Simulation summary

Task: estimate the DD-r2SCAN result for substitutional La on the Al site adjacent to substitutional Hf on the Al site in α-Al₂O₃ (most stable configuration of each charge state) (remark: the supercell may bias an open shell's anisotropy; not checked against measurements).
Answer: P_min (q = 0), lowest principal value of the elastic dipole tensor Pij (P > 0 for expansion) 34.2 eV, P2 (q = 0), elastic dipole tensor eigenvalue with P1 ≤ P2 ≤ P3 (positive for expansion) 62.0 eV and P1 in the 0 charge state (elastic dipole principal values ordered P1 ≥ P2 ≥ P3, positive for dilatation of the crystal) 62.0 eV

Task: estimate the HSE06 result for interstitial H adjacent to substitutional Sc on the Si site in 4H-SiC in P6₃mc, hexagonal (most stable configuration of each charge state) (remark: not checked against measurements).
Answer: P_min (q = 0), lowest principal value of the elastic dipole tensor Pij (P > 0 for expansion) 12.0 eV, P2 (q = 0), elastic dipole tensor eigenvalue with P1 ≤ P2 ≤ P3 (positive for expansion) 16.9 eV and P1 in the 0 charge state (elastic dipole principal values ordered P1 ≥ P2 ≥ P3, positive for dilatation of the crystal) 18.4 eV

Q: What does DD-r2SCAN give for substitutional Al on the Ge site adjacent to substitutional Al on the Ge site in argutite (GeO₂) (most stable configuration of each charge state) (remark: the pair may not be bound; not checked against measurements)?
A: The P_min (q = -2, EF at VBM), lowest principal value of the elastic dipole tensor Pij (P > 0 for expansion) is -0.4 eV, the elastic dipole tensor, middle principal component, q = -2, EF at VBM, positive if the defect expands the lattice is 1.8 eV and the highest principal component of the elastic dipole tensor, P_max (charge state -2, Fermi level at the valence band maximum, positive for expansion of the host) is 2.0 eV.

Q: What does DD-r2SCAN give for Se on a lattice site adjacent to Sb on a lattice site in diamond cubic Si (most stable configuration of each charge state)?
A: The P_min (q = 0), lowest principal value of the elastic dipole tensor Pij (P > 0 for expansion) is 6.8 eV, the P2 (q = 0), elastic dipole tensor eigenvalue with P1 ≤ P2 ≤ P3 (positive for expansion) is 6.8 eV and the P1 in the 0 charge state (elastic dipole principal values ordered P1 ≥ P2 ≥ P3, positive for dilatation of the crystal) is 14.6 eV.